Computed values

Formula & Symmetry & System & lab value & Functional & Remark & Result \\
\hline
AlCu & C2/m, #12 & (100)-oriented surface, 3.8 Å thick & - & LDA & doubtful: it includes the strain energy of another functional's geometry & γ_surf 1.50 J/m^2 \\
fluorite strontium fluoride & - & - & formation enthalpy = -1215 kJ/mol (298 K) & PBE & - & heat of formation -4.14 eV per atom \\
RuNiGe2 & P21/m, #11 & (001)-oriented surface, 12.6 Å thick & - & r2SCAN & - & E_vac − EF 4.61 eV \\
GeSiO4 & Pmn21 & (100) surface, 8.4 Å film & - & PBE & - & E_vac − E_CBM 5.81 eV \\
ordered Ta0.5Nb0.5Cl4 & C2, #5 & - & - & GW (G0W0@PBE) & - & calculated electronic band gap 2.36 eV \\
Sr2CrReO6 & Fm-3m & - & - & SCAN & doubtful & density of states within about 0.4 eV of the Fermi energy 0.226 states/eV per atom; spin polarization near EF -99.98 %; max. atomic spin moment ms 2.581 μB \\
ordered PbZr0.5Ti0.5O3 & Amm2, #38 & - & - & PBEsol & - & lattice constant a 7.928 angstrom; cell parameter along the b axis 5.769 angstrom; c-axis lattice parameter 5.942 angstrom \\
TaW2 & Fmmm, #69 & (100)-oriented surface, 6.4 Å thick & - & PET-OMAD-S (machine-learned potential) & - & γ_surf 3.88 J/m^2 \\
AuTlI4 & P21/c, #14 & - & - & rev-vdW-DF2 & - & heat of formation -0.51 eV per atom \\
ordered Hf0.4Zr0.2Ti0.4N & C2/m, #12 & molybdenum atom occupying a titanium lattice site (Mo_Ti), 1/6 substitution & - & PBE & doubtful: it includes the strain energy of another functional's geometry & ΔE_sub 2.74 eV \\
delafossite CuYO2 & R-3m & (11-20) surface, 5.3 Å film & - & PBE & - & calculated smallest direct gap 1.938 eV \\
RuPdGeSi & P21, #4 & - & - & PBEsol & - & volume 13.8 Å³/atom \\
ordered Ga0.5Al0.5As0.5Sb0.5 & Cm, #8 & - & - & PET-OMat-S (machine-learned potential) & - & θD^el 293.6 K \\
sodium bismuth sulfide & R-3m, #166 & (11-20)-oriented surface, 4.1 Å thick & - & HSE06 & - & E_vac − E_VBM 5.49 eV \\
CoAgCu & P3m1, #156 & (11-20)-oriented surface, 4.0 Å thick & - & EAM (force field) & not the ground state & γ_surf 1.50 J/m^2 \\
TiMoNH & R3m, #160 & (11-20)-oriented surface, 8.9 Å thick & - & LDA & - & E_vac − EF 3.83 eV \\